DFT results

## intermetallic Ta2Ni3 [I4/mmm, tetragonal]
r²SCAN results
magnetization M: 0.2 Bohr magnetons per atom

## Al5As3Se3 [Pmm2, orthorhombic]
r²SCAN results
magnetization M: 0.0 Bohr magnetons per atom